Simulation summary

When the Fe-Cu-Al compound FeCu2Al4 in R3m (R3m configuration, 50% heteroatomic pairs) is calculated with DFT-r2SCAN, the energy relative to the R-3m order with 100% unlike pairs is 64.56 meV/atom.